compound	system	functional	remark	result
reaction Ru(Me-amd)(CO)2* → Ru(CO)2* + Me-amd* on Ru(10-11)	Me-amd: N,N'-dimethylacetamidinate	r2SCAN+rVV10//rev-vdW-DF2	this method puts whole depositions too far uphill	reaction energy (each species adsorbed separately) -0.62 eV
otherwise H-covered 4H-SiC(000-1)	reaction SiH2(g) → SiH2* (addition to dangling bonds; the Si atom bridges the two sites) at two neighbouring top atoms (bare C and bare C), periodic surface cell, 0.98 nm²	rev-vdW-DF2//r2SCAN+rVV10	not checked against measurements; a structure isn't fully relaxed	reaction energy (from the separated reactants to the product) -5.07 eV
SiOCH, modeled as methylated amorphous SiO2 with 2.8 Si-CH3 and 1.4 OH per nm²	reaction O-H* + Ru(EtCp)(NC4H4) → O-Ru(EtCp)* + pyrrole (Ru(EtCp)(NC4H4) = (ethylcyclopentadienyl)(pyrrolyl)ruthenium), simulation cell cross-section 1.45 nm²	optB88-vdW//r2SCAN+rVV10	not checked against measurements; one patch of a glass that a learned potential made; the slab may have a lower form	reaction energy (from the separated reactants to the adsorbed products) -0.57 eV; reaction energy (from the separated reactants to the separated products) 0.75 eV; desorption energy of the gaseous product 1.32 eV
the reaction Al(acac)(CH3)2* → Al(acac)(CH3)* + CH3* on Al/Co-terminated CoAl(110)	acac: acetylacetonate	RPBE//rev-vdW-DF2	this method puts whole depositions too far uphill; the program warned about an electronic state	reaction energy (each species adsorbed separately) -0.54 eV
conversion of surface-bound N(CH3)2 and CH3OH into surface-bound HN(CH3)2 and CH3O on Mo(321)	-	RPBE//rev-vdW-DF2	not checked against measurements	reaction energy (each species adsorbed separately) -0.60 eV
(2×1)-reconstructed Si(100) carrying one H on every dimer atom	etch step (*Ge)2(*GeH)SiH + H(g) → (*Ge)(*GeH)SiH2 + *Ge• (H• breaking the Si-Ge back bond, from the Si side; Ge in place of three of the site's Si neighbours), 1.18 nm^2 surface supercell	HSE06-D3(BJ)//r2SCAN+rVV10	not checked against measurements	reaction energy (from the separated reactants to the product) -1.07 eV
breakdown of C2H5 already adsorbed on Al/Sc-terminated Al3Sc(111) into CH3* and CH2*	-	rev-vdW-DF2	not checked against measurements	reaction energy (each species adsorbed separately) -0.26 eV
the reaction SiH4* + Cl* → SiH3* + HCl* on Ni-terminated δ-Ni2Si(100) (axes b < a < c)	-	RPBE//rev-vdW-DF2	not checked against measurements	reaction energy (each species adsorbed separately) 0.56 eV
bare silicon (001) wafer surface, 2×1 reconstructed	reaction C2H4(g) → C2H4* (addition to dangling bonds; one C atom bonds to each site) at neighbouring atoms of two dimers in one row (bare Ge and bare Ge), periodic surface cell, 2.36 nm²	rev-vdW-DF2//r2SCAN+rVV10	not checked against measurements; a state with two lone dangling bonds may have a lower, spin-polarized form	reaction energy (from the separated reactants to the product) -0.92 eV
formation of Al(CH3CH(CH2)CH3)Cl* and CH3CH(CH2)CH3* from Al(CH3CH(CH2)CH3)2Cl* on the Al-terminated (110) facet of γ-phase TiAl	-	rev-vdW-DF2	this method puts whole depositions too far uphill	reaction energy (each species adsorbed separately) -0.09 eV
the reaction MoO(OH)Cl* → MoOCl* + OH* on Mo/N-terminated β-Mo2N(001)	-	rev-vdW-DF2	this method puts whole depositions too far uphill	reaction energy (each species adsorbed separately) 0.13 eV
β-Si3N4(0001) with 6.0 NH2 and 6.0 NH per nm²	etch step (*N)SiF3 + H2O(g) + H2O(g) → *NH + H2O(g) + SiF3(OH)(g) (H2O breaking the last Si-N back bond, with a second H2O as the proton's relay; once the site has reacted with 2 HF; the site also has a dative bond), 1.50 nm² cell	ωB97M-V//r2SCAN+rVV10 with a CCSD(T) cluster correction	not checked against measurements; other bonds change too; the by-product is still bonded; the reference surface relaxed to a lower form	reaction energy (from the separated reactants to the adsorbed products, before desorption) -1.54 eV; desorption energy of both gaseous products 1.28 eV
reaction Ti(CH3)2Cp2* → Ti(CH3)2(Cp)* + (Cp)* on Si-terminated C54-TiSi2(111)	-	r2SCAN+rVV10//rev-vdW-DF2	this method puts whole depositions too far uphill; the surface itself rearranges	reaction energy (each species adsorbed separately) 0.04 eV
surface reaction COH(a) → CO(a) + H(a) on the Si termination of hexagonal MoSi2(10-11)	-	optB88-vdW//rev-vdW-DF2	not checked against measurements	reaction energy (each species adsorbed separately) -1.00 eV
amorphous-phase TiO2	reaction Ti-O + H2 → Ti-H + H-O of one molecule with one Ti-O bond, one bond chosen for a low-lying TS, d(Ti–O) = 1.87 Å, ∠Ti–O–Ti = 101° and 124° from this bond, 5 O on the attacked Ti, 3 Ti on the leaving O	PBE0-D3(BJ) on r2SCAN+rVV10 geometries	the same calculation in r2SCAN+rVV10 missed its lab check on reaction energies; a learned potential made the glass; other bonds change too; the search is unsure in glasses with a metal; reducing the cations instead may be far more favourable; the attacked bond doesn't fully break	reaction energy (from the free gas and the empty glass, negative if favourable) 0.63 eV
loss of one O atom from adsorbed CH3CCHC(CH3)O to the surface, forming CH3CCHCCH3* and O*, on Al-terminated RuAl(100)	-	r2SCAN+rVV10//rev-vdW-DF2	not checked against measurements	reaction energy (each species adsorbed separately) -0.28 eV
O2* dissociation to 2 O* on Ir(111) pre-covered with 5.8 O atoms/nm²	cell cross-section 1.03 nm^2	r2SCAN+rVV10//rev-vdW-DF2	not checked against measurements	reaction energy (each species adsorbed separately) -2.07 eV
reaction Al(EtCp)(CH3)2* → Al(EtCp)(CH3)* + CH3* on Al/Ni-terminated NiAl(110)	-	r2SCAN+rVV10//rev-vdW-DF2	this method puts whole depositions too far uphill	reaction energy (each species adsorbed separately) 0.04 eV
Co(0001), with a full layer of H in fcc hollows	reaction H2 → H* + H*, 0.84 nm² cell	optB88-vdW//r2SCAN+rVV10	not checked against measurements	reaction energy (from the separated reactants to the adsorbed products) 1.37 eV
*CH3CHC(O)CHCHCHC → *CH2CHC(O)CHCHCHC + *H over Rh(111)	-	RPBE//rev-vdW-DF2	not checked against measurements	reaction energy (each species adsorbed separately) 0.07 eV
loss of one F atom from adsorbed MoF2 to the surface, forming MoF* and F*, on Si-terminated Mo3Si(110)	-	optB88-vdW//rev-vdW-DF2	this method puts whole depositions too far uphill	reaction energy (each species adsorbed separately) -0.49 eV
the reaction Rh(CH3CH(CH2)CH3)F3* → Rh(CH3CH(CH2)CH3)F2* + F* on Al/Rh-terminated RhAl(110)	-	rev-vdW-DF2	this method puts whole depositions too far uphill	reaction energy (each species adsorbed separately) -0.07 eV
bare germanium (001) wafer surface, 2×1 reconstructed	reaction In (second layer) + Ge (top layer) → In (top layer) + Ge (second layer) (direct exchange between the top two layers; the two bonded atoms swap places directly, with no adatom or vacancy to help), periodic surface cell, 2.56 nm²	r2SCAN+rVV10	not checked against measurements	reaction energy -0.56 eV; reaction energy (to the product, at the best site found) -0.67 eV
amorphous carbon-doped silicon oxide (SiCOH) with a methyl/Si molar ratio of unity (represented by Si22C22O33H66)	reaction Si-O + HBr → Si-Br + H-O of one molecule with one Si-O bond, at one 1.64 Å bond picked for a low transition state, with the attacked Si bonded to O at 1.62, O at 1.64, O at 1.65 and C at 1.84 Å, and the leaving O to 2 Si at an angle of 127° to the bond	r2SCAN on r2SCAN+rVV10 geometries	the same calculation in r2SCAN+rVV10 missed its lab check on reaction energies; the glass is a bond-switching model	reaction energy (from the free gas and the empty glass, negative if favourable) 0.42 eV